{"compound": "Tl8Po3", "space_group": "C2/m, No. 12", "method": "r2SCAN+rVV10", "nearest neighbours (Tl–Po) [Å]": 3.44, "nearest neighbours (Tl–Tl) [Å]": 3.44}
{"compound": "huntite-type TbCr3(BO3)4", "method": "r2SCAN+U", "formation energy [eV/atom]": -2.8}
{"compound": "BaSiF6", "space_group": "R-3m", "method": "r²SCAN", "mean Bader charge (Ba) [e]": 1.79, "mean Bader charge (Si) [e]": 3.42, "mean Bader charge (F) [e]": -0.87}
{"compound": "FeCoNi6", "space_group": "P4/mmm, No. 123", "method": "r²SCAN", "formation energy [eV/atom]": -0.1}
{"compound": "V6NiSb", "space_group": "Pm-3, No. 200", "method": "r²SCAN", "magnetisation [T]": 0.41, "spin polarisation at Fermi level [%]": 4}
{"compound": "Y2Rh3Ir", "space_group": "R-3m, No. 166", "method": "r²SCAN", "formation energy [eV/atom]": -0.8}
{"compound": "MgZr2Cu2", "space_group": "P4/mbm", "method": "r²SCAN", "shear modulus [GPa]": 34.1, "Young's modulus [GPa]": 92.3, "Poisson ratio": 0.35, "density [g/cm³]": 6.14, "hydrostatic bulk modulus [GPa]": 106, "universal anisotropy index": 1.9}
{"compound": "LaPtGe", "space_group": "P-6m2, No. 187", "method": "r²SCAN", "mean Bader basin volume (La) [Å³]": 21.5, "mean Bader basin volume (Pt) [Å³]": 26.5, "mean Bader basin volume (Ge) [Å³]": 21.0}